DFT results

crystal & case & method & remark & harmonic wavenumber [cm-1] \\
\hline
amorphous SiO$_{2}$ surface model (OH coverage = 4.1 nm⁻²) & band of the Si-O stretch of OH bonded to Si (mixed with the bend of OH bonded to Si; motion of the slab's own bonds; the higher in wavenumber of 2 such; one mode per cell) at the reacting site before the step O-H* + SiMe3(NMe2) → O-SiMe2(NMe2)* + CH4, A$_{cell}$ = 1.5 nm² & rev-vdW-DF2 & such values missed their lab check in r2SCAN+rVV10; one small patch, and a learned potential made the glass & 1039 \\